Calculated properties

When U₂MgCaO₈ [C2/m, monoclinic] is calculated with r2SCAN meta-GGA, the shear modulus is 55 GPa and the Young's modulus is 143 GPa.
We ran r2SCAN meta-GGA on VLuH₄ [P4/mmm, tetragonal] and found that its net magnetic moment is 0.3 μB per atom.
When CsBiF6 [Fm-3m] is calculated with HSE06 hybrid DFT, the computed band gap is 5.8 eV.
We ran r2SCAN+D4 on Cl₄O₃ [P1, triclinic] and found that its formation energy is 0.1 eV per atom.
When MnNiLiO₄ [P-1, triclinic] is calculated with r2SCAN+U, the formation energy is -1.6 eV per atom.
We ran r2SCAN+U on U₃O₈ [Cmmm, orthorhombic] and found that its shear modulus is 65 GPa and its Young's modulus is 174 GPa. In experiments on U3O8 (Amm2), the Young's modulus is 172.2 GPa (293 K).
When Mg(OH)2 [P41212] is calculated with r2SCAN+D3, the computed band gap is 6.0 eV.
We ran r2SCAN meta-GGA on Zr2TcFe3 [P63/mmc] and found that its net magnetic moment is 0.0 μB per atom.
When GaPt₄Mn₂Sc [Cmmm, orthorhombic] is calculated with DFT (PBE), the net magnetic moment is 0.0 μB per atom.
We ran DFT (PBE) on Sr₂NH [R-3m, rhombohedral] and found that its density is 3.94 g/cm³, its energy above competing phases is -36 meV/atom and its cohesive energy is 3.30 eV/atom.
When MnCaSi [P4/nmm, tetragonal] is calculated with r2SCAN meta-GGA, the net magnetic moment is 0.0 μB per atom.
When K3As7 [R3m] is calculated with DFT (PBE), the computed least direct gap is 1.71 eV.
We ran r2SCAN meta-GGA on cubic RbGeI₃ and found that its net magnetic moment is 0.0 μB per atom.
When Se2Br2 [Aea2] is calculated with HSE06 hybrid DFT, the computed least direct gap is 2.65 eV.
We ran r2SCAN+rVV10 on MgPdCl6 [R3] and found that its net magnetic moment is 0.0 μB per atom.
When Ac2FeCrO6 [R-3] is calculated with r2SCANh, the volume is 12 Å³ per atom.